{"compound": "BaCaGe4Ni2Ru2", "space_group": "C222", "method": "DFT (PBEsol)", "minimum optical phonon frequency ω_min at the Γ point (imaginary modes negative) [1/cm]": 91.89}
{"compound": "BaCuSn3", "space_group": "I4mm", "system": "(100) biaxial strain, ε = -0.5%", "method": "DFT (PBEsol)", "minimum optical phonon frequency ω_min at the Γ point (imaginary modes negative) [1/cm]": 66.22}
{"compound": "HBr phase III", "space_group": "Cmc21", "system": "at 1 GPa", "method": "HSE06+D3", "minimum optical phonon frequency ω_min at the Γ point (imaginary modes negative) [1/cm]": 47.77}
{"compound": "CaCo2P2", "space_group": "I4/mmm", "method": "DFT (PBEsol)", "minimum optical phonon frequency ω_min at the Γ point (imaginary modes negative) [1/cm]": 202.8}
{"compound": "CaMgPCl", "space_group": "R-3m", "method": "rVV10", "minimum optical phonon frequency ω_min at the Γ point (imaginary modes negative) [1/cm]": 73.71}
{"compound": "Cd2Hg3STe4", "space_group": "Cm", "system": "-2.4% [010] uniaxial strain", "method": "N12", "minimum optical phonon frequency ω_min at the Γ point (imaginary modes negative) [1/cm]": 19.85}
{"compound": "V5Fe", "space_group": "Cmmm", "method": "r2SCAN meta-GGA", "minimum optical phonon frequency ω_min at the Γ point (imaginary modes negative) [1/cm]": 217.7}
{"compound": "Al2BaO6Pb", "space_group": "R-3", "method": "HISS", "minimum optical phonon frequency ω_min at the Γ point (imaginary modes negative) [1/cm]": 72.41}